AuCoS2 in R-3m
functional: DFT-r2SCAN
computed smallest direct gap: 1.374 eV